DFT results

r2SCAN+rVV10 predicts that GaLiNaBr3 (P2_1/m) has a computed lowest direct bandgap of 3.58 eV.

r2SCAN+U predicts that Co3TeO6 (R3) has a computed lowest direct bandgap of 1.92 eV and a computed fundamental gap including spin–orbit effects of 1.88 eV.